DFT results

Crystal	Space group	Functional	Log moment slope with log volume	Hydrostatic bulk modulus [GPa]
cubic FeBe<sub>5</sub>	F-43m	r²SCAN	1.06	127
orthorhombic NiIrO<sub>4</sub>	Cmmm	r²SCAN+U	1.24	186